DFT results

The (0 0 1) face of monoclinic Pt$_5$PdCu$_6$ in #10 (13.0 Å thick layer) was studied in DFT (r2SCAN), where its avg. NN distance r$_{NN}$ equals 2.622 angstrom, its height difference between the highest and lowest nuclei in the film equals 10.85 angstrom and its shortest interatomic distance equals 2.609 angstrom. Within HSE03, a slab cut parallel to the (110) plane of RaTe (around 13 angstroms thick, outermost radium swapped out for strontium) is found to have an E$_{vac}$ − E$_{VBM}$ of 4.5 eV. orthorhombic Ag$_2$TlAsS$_4$ in #23 was studied in PET-MAD-S 1.6 (machine-learned potential) (remark: without LO-TO splitting), where its highest optical phonon frequency at Γ equals 383 cm⁻¹. Within PET-OMat-S (machine-learned potential), Ge substituting for Sb in Ba2HgSbBi in Cmc21 (1 in 6) is found to have a ΔE$_{sub}$ of 1.2 eV. Within DFT (r2SCAN), the (100) surface of Pt5NiGeSi2 in I-4m2 (7.8 Å film) is found to have a surface formation energy of 1.5 J/m². Within hybrid DFT (HSE06), a slab cut parallel to the (100) plane of InAlO$_3$ (roughly 10 angstroms thick, using the ordered phase's crystallographic axes, outermost oxygen atoms replaced by selenium) is found to have a calculated band gap E$_g$ of 2.0 eV. tetragonal WCr in #129 was studied in PBEsol+DMFT, where its largest persistent d-electron local moment in the paramagnet equals 0.126 μB, its largest equal-time local magnetic moment of any d shell equals 1.911 μB and its mass enhancement factor equals 1.167. Within TM, the (0001) face of hexagonal Au$_2$Sb in #194 (12.8 Å thick layer) is found to have an average DOS within approximately ±0.2 eV of the Fermi level of 0.414 states/eV per atom. Within LDA+U, Te$_{Br}$ (next to 2 Mg and 1 Ni) in monoclinic Mg$_2$NiBr$_6$ in #12 (1 out of 18) is found to have a total spin magnetic moment of the cell of 4.999 μB and a highest spin moment of any atom of 1.606 μB. orthorhombic TaWMo$_2$Ge$_4$Si$_4$ in #44 was studied in r2SCAN+SOC (remark: doubtful: it includes the strain energy of another functional's geometry), where its formation energy from the elements equals -0.2 eV per atom. Within r2SCAN+rVV10, a 2D sheet of tetragonal Cu$_2$CrSe$_4$ in #121 (number of layers: 3) is found to have an avg. NN distance r$_{NN}$ of 2.289 angstrom, a separation of the outermost nuclei along the surface normal of 13.37 angstrom and an average spacing between neighboring layers of 5.293 angstrom. Within Stillinger-Weber (force field), monoclinic Cd$_3$ZnTe$_3$Se in #8 is found to have a G$_{Hill}$ of 22.29 GPa, a modulus of elasticity (Hill average) of 57.93 GPa, an ω$_{max}$(Γ) of the simulation cell of 284.2 cm⁻¹, an alloy formation enthalpy from the I-42m parent compounds Cd$_3$ZnTe$_4$ and Cd$_3$ZnSe$_4$ of 7.440 meV/atom, a Hill-averaged Poisson ratio of 0.300 and a polycrystalline longitudinal elastic wave velocity v$_l$ of 3.660 km/s.